crystal; system; functional; remark; result
Ga-Zn-O in the amorphous phase (Ga:Zn at. ratio 5:1); "O atom (bonded to 3 Ga; 3.23 Å from the defect) at an O vacancy (charge 0; the missing O was bonded to 3 Ga; nearest metals Ga at 1.4 Å, Ga at 1.6 Å, Ga at 2.6 Å, Ga at 3.3 Å and Ga at 3.3 Å)"; HSE06 on r2SCAN geometries; "such values missed their lab check; a learned potential made the glass; includes a lasting rearrangement of the glass"; oxygen-17 quadrupolar coupling C_Q 5.71 MHz
In-Zn-O in the amorphous phase (In:Zn at. ratio 1:2); "O atom (bonded to 4 Zn; 3.14 Å from the defect) at an O vacancy (charge 0; the missing O was bonded to 1 In and 2 Zn; nearest metals Zn at 1.6 Å, Zn at 1.6 Å, In at 1.9 Å, Zn at 3.3 Å and Zn at 3.4 Å)"; r2SCAN; "such values missed their lab check; a learned potential made the glass"; "oxygen-17 quadrupolar coupling C_Q 2.39 MHz; quadrupolar asymmetry 0.40"
In-Zn-O in the amorphous phase (In:Zn at. ratio 1:5); O atom (bonded to 4 Zn at 1.89 to 1.98 Å), sample 4, generated by quenching, no defect introduced; r2SCAN with semicore states; "such values missed their lab check; a learned potential made the glass"; oxygen-17 quadrupolar coupling C_Q -2.19 MHz
In-Zn-O in the amorphous phase (In:Zn at. ratio 1:3); "O atom (bonded to 1 In and 3 Zn; 2.84 Å from the defect) at an O vacancy (charge +2; the missing O was bonded to 2 In and 2 Zn; nearest metals In at 2.4 Å, In at 2.5 Å, Zn at 2.5 Å, Zn at 2.9 Å and Zn at 2.9 Å)"; r2SCAN; "such values missed their lab check; a learned potential made the glass; the sign means little, as η is near 1"; "oxygen-17 quadrupolar coupling C_Q 3.20 MHz; quadrupolar asymmetry 0.93"